Computed values

SnPtS4 in P3m1, trigonal by SevenNet-l3i5 (machine-learned potential) (remark: doubtful: it includes the strain energy of another functional's geometry) -> formation energy -0.34 eV atom⁻¹